low-density amorphous structure of InGaZnO4 at 4.75 grams per cubic centimetre, O atom (bonded to 1 In, 1 Ga and 1 Zn; 3.12 Å from the defect) at an O vacancy holding one H (charge -1; as H on metal; the missing O was bonded to 1 In and 3 Zn; nearest metals Zn at 1.7 Å, In at 2.0 Å, Zn at 2.3 Å, Zn at 3.1 Å and Zn at 3.2 Å) by LAK on r2SCAN geometries (remark: such values missed their lab check; a learned potential made the glass; it may ionize in a larger cell; metals trap two of the electrons, and in HSE06 such forms are almost never as stable as charge +1) => ¹⁷O C_Q 4.30 MHz